ligand substitution [Ni(NO₃)(H₂O)₅]⁺ + NO₃⁻ → [Ni(NO₃)₂(H₂O)₄] + H₂O in aqueous solution, ligand, in any protonation state: nitrate / ωB97M-V/SMD//B3LYP-D4 with 12 explicit outer waters (remark: this method missed its lab check; the method's mean absolute error on like measurements is 1.8 log units) / lg K for complex formation at 25 °C: 1.9 / ΔG° of reaction at 25 °C: -11.0 kJ/mol
a free-standing (100) film of 4 cation layers cut from polar orthorhombic (Pca21) ZrO2, polar axis c, with 2 H2O taken up on each face per 26 Å² cell / one-shot HSE06 on r2SCAN+rVV10 orbitals and geometries (remark: the same calculation in r2SCAN+rVV10 missed its lab check) / surface energy per unit area (mean of both faces, relative to the crystal and free H2O at 0 K): 0.0 J/m² / ΔE_ads per H₂O vs. the bare slab (exothermic if negative): -1.416 eV